First-principles data

DFT-LDA predicts that Au$_2$RbCsTe$_2$Se$_4$ (C2, no. 5) (remark: doubtful: it includes the strain energy of another functional's geometry) has a mixing energy relative to CsAuTeSe$_2$ and RbAuTeSe$_2$ in the C2/c structure of 2.648 meV/atom.